Formula & Space group & System & Method & Remark & Result \\
\hline
reaction of adsorbed CH3CH2OH with adsorbed F to give adsorbed CH3CH2O and adsorbed HF on Ru(0001) pre-covered with 11.8 F atoms per nm² & - & lateral cell area: 1.02 nm² & harmonic transition-state theory on rev-vdW-DF2 & this method missed its lab check on clean surfaces' barriers & log10 of the forward rate constant in s⁻¹ at 200 °C, per site at unit coverages 0.1; log10 of the forward rate constant in s⁻¹ at 300 °C, per site at unit coverages 2.4; log10 of the forward rate constant in s⁻¹ at 400 °C, per site at unit coverages 4.0 \\
Si(100)(2×1) with 0.5 ML NH2 and 0.5 ML H paired on each dimer, with NH2 confined to one side of the row & - & F atom (bonded to Si; 1.6 Å above the adsorbate-free surface's top heavy atom) of intact adsorbed SiF4, surface coverage 0.85 nm⁻² & r²SCAN+rVV10 & - & F–Si bond length 1.61 Å \\
HfO2:La (Pca2₁, 6.25% cation-site substitution, 1.56% of O sites vacant for charge balance) & - & (001)-oriented film at +1% biaxial strain, single Hf30La2O63 special quasirandom structure, lowest unconstrained polarization-switching path found for 32 formula units & r²SCAN+rVV10 & not checked against measurements & switching barrier E_b 36.2 meV per formula unit \\
interstitial H near the interface of Si2N2O on Si(001) & - & 5.6 Å into the Si from interface 1, bonded to 2 Si at charge +1, bonded to 1 Si at charge -1, Fermi level at the VBM of Si, against H2 molecules & HISS & one site in one model; not checked against measurements & ΔE_f, charge state +1 0.61 eV; ΔE_f, charge state 0 1.81 eV \\
isolated Cr atom adsorbed at the B-type ledge of Ir(111) (triangular microfacet geometry) & - & - & PBEsol & - & step-foot site energy referenced to the terrace -0.784 eV \\
Pd2Al3 & P-3m1 & D513 structure, in shear on (10-11) along [-12-10], other stresses relaxed & r2SCAN & the indices depend on the axes' setting, which may be turned 180° about c from the usual one; past the first instability in r2SCAN & true shear stress τ at γ = 24.5% 14.1 GPa; true shear stress τ at γ = 25.7% 14.1 GPa; true shear stress τ at γ = 28% 13.9 GPa; true shear stress τ at γ = 31.5% 13.8 GPa \\
amorphous In-Zn oxide (In:Zn = 1:2) & - & O atom (bonded to 1 In and 3 Zn; 2.68 Å from the defect) at an O vacancy holding one H (charge -1; as H on metal; the missing O was bonded to 2 In and 2 Zn; nearest metals Zn at 1.9 Å, In at 1.9 Å, Zn at 2.4 Å, In at 2.6 Å and Zn at 3.0 Å) & r2SCAN & such values missed their lab check; a learned potential made the glass; it may ionize in a larger cell; metals trap two of the electrons, and in HSE06 such forms are almost never as stable as charge +1 & ¹⁷O quadrupole coupling constant (C_Q) -1.89 MHz; η_Q 0.65 \\
amorphous indium gallium zinc oxide with an atomic ratio of In:Ga:Zn = 1:4:1 & - & O atom (bonded to 1 In and 2 Ga at 1.79 to 2.19 Å), sample 4, generated by quenching, no defect introduced & r2SCAN & such values missed their lab check; a learned potential made the glass; the sign means little, as η is near 1 & ¹⁷O quadrupole coupling constant (C_Q) 3.75 MHz; η_Q 0.91 \\